Computed values

PBE+D3(BJ) run on SnTiSe4 (P-3m1) finished: volume per atom = 22.5 Å^3/atom
r2SCAN meta-GGA run on stumpflite (PtSb), -2% equibiaxial strain in (0001) finished: strain component in the direction normal to (0001) = 2.217 %